Computed values

fluorinated wurtzite ZnO(10-10), with 11.9 F per nm², surface Zn atom (bonded to 2 O and 2 F, and to Cl of the adsorbate; 2.7 Å below the adsorbate-free surface's top heavy atom) beside reacted MoO2Cl2 (split into ClMoO2 (on F, O and Zn) and Cl (on Zn)), adsorption density 0.75 nm⁻²
functional: r2SCAN ΔSCF on r2SCAN+rVV10 geometries
remark: its lab check passed, but had no case like this; the surface is metastable, as it has a lower form; other products may be lower
zinc 2p3/2 core-electron binding energy shift (ΔCEBE) from the same level in the substrate: 0.77 eV
initial-state contribution to the Zn 2p3/2 core-level shift relative to the substrate peak: 0.45 eV
Zn 2p3/2 core-level shift from the substrate line (final-state part only): 0.32 eV

amorphous InGaZnO4 surface at a coverage of 6.9 OH per nm², Zn atom (bonded to 2 Cl, and to 2 O of the surface) of intact adsorbed ZnCl2, adsorption density 0.86 nm⁻²
functional: r2SCAN ΔSCF on r2SCAN+rVV10 geometries
remark: not checked against measurements; one small patch, and a learned potential made the glass; the surface is metastable, as it has a lower form; a bond of the surface opens
Zn 2p3/2 XPS peak shift in binding energy, referenced to Zn with 2 bonded Cl neighbours in ZnCl2 vapour: -3.68 eV
Zn 2p3/2 initial-state shift vs. Zn bound to 2 Cl in ZnCl2(g): -2.32 eV
Zn 2p3/2 final-state shift (screening part only) vs. Zn bonded to 2 Cl in ZnCl2(g): -1.36 eV